According to CCSD(T)//ωB97X-D3(BJ), gaseous RhOI (name: iodooxorhodium) (remark: not checked against measurements; spin-contaminated; probably a little low, as the bonds to iodine come out too short) has a vertical electron affinity of 2.49 eV.
According to B2GP-PLYP-D3(BJ)//ωB97X-D3(BJ), gaseous AlCl3 (name: aluminium trichloride) (remark: not checked against measurements) has a vertical electron affinity of 0.09 eV, an adiabatic electron affinity of 1.32 eV and an anion vertical detachment energy of 2.58 eV.
According to ωB97M-V//ωB97X-D3(BJ), gaseous Rh(CNMe) (name: (methyl isocyanide)rhodium) (remark: not checked against measurements; unsure, as CCSD(T) disagrees) has a vertical electron affinity of -0.06 eV, an adiabatic electron affinity of 0.39 eV and an anion vertical detachment energy of 0.85 eV.
At the ωB97M-V//ωB97X-D3(BJ) level, gaseous InCl2I (name: dichloroiodoindium) (remark: not checked against measurements; probably a little low, as the bonds to iodine come out too short) shows a vertical electron affinity of 1.11 eV and an anion vertical detachment energy of 3.34 eV.
According to ωB97M-V//ωB97X-D3(BJ), gaseous SeI2 (name: selenium diiodide) (remark: not checked against measurements; probably a little low, as the bonds to iodine come out too short) has a vertical electron affinity of 1.40 eV.
According to CCSD(T)//ωB97X-D3(BJ), gaseous TiOI (name: iodooxotitanium) (remark: not checked against measurements; not a one-electron transition, so may not be a spectrum's first strong band; probably a little low, as the bonds to iodine come out too short) has a vertical electron affinity of 1.45 eV.
According to B2GP-PLYP-D3(BJ)//ωB97X-D3(BJ), gaseous WSF2 (name: difluorosulfidotungsten) (remark: not checked against measurements) has a vertical electron affinity of 1.23 eV, an adiabatic electron affinity of 1.57 eV and an anion vertical detachment energy of 2.13 eV.
According to B2GP-PLYP-D3(BJ)//ωB97X-D3(BJ), gaseous CFCl (name: chlorofluoromethylene) (remark: not checked against measurements) has a vertical electron affinity of 0.59 eV and an anion vertical detachment energy of 1.65 eV.